Computed values

[a fit to the RPA's screening (on r²SCAN's bands)] SrPb₄Te₅ (I4/m): reciprocal screening length = 1.13 Å⁻¹
[G0W0 from r²SCAN] ScHfCu (I4mm): G0W0 electron lifetime at 2 eV = 4.2 fs, electron IMFP at 2 eV (G0W0) = 1.1 nm, electron IMFP at 5 eV (G0W0) = 0.3 nm, hot-hole lifetime at 2 eV (G0W0) = 2.4 fs, G0W0 hole inelastic mean free path at 2 eV = 0.8 nm
[r²SCAN+rVV10] TlAg₄In₃S₈ (P4̄m2): shear elastic modulus = 13 GPa, Young modulus = 37 GPa
[r²SCAN] NiCu₂Zn (I4/mmm): shear elastic modulus = 56 GPa, Young modulus = 150 GPa
[r²SCAN] Cu4Sn3Ge (P-6m2): enthalpy of formation = 0.1 eV atom⁻¹
[r²SCAN] MgB₂C (Cmcm), (101) facet: WF = 3.7 eV
[a thermal average over PBEsol's bands (fitted to HSE06's, with spin-orbit coupling)] Al₃Si₁₀P₃ (Pmm2), carriers: holes: hole conductivity effective mass (HSE06 bands) = 0.381 m0
[r²SCAN+rVV10] Na₂MgIn₃Te₆ (R3̄m): bulk modulus = 35 GPa
[r²SCAN] RhIr3O8 (Cmmm): mean atomic volume = 11 Å^3/atom
[r²SCAN] thortveitite-type Sc₂Ge₂O₇, (110) facet: ionization potential (IP) = 7.7 eV
[r²SCANh] ZnMoO₄ (P2/c): enthalpy of formation = -2.0 eV atom⁻¹ [expt.: ZnMoO4 (P-1): formation enthalpy = -1139.7 kJ/mol]
[HSE06] cubic pyrochlore Ca₂Ta₂O₇: calculated VBM–CBM gap = 3.9 eV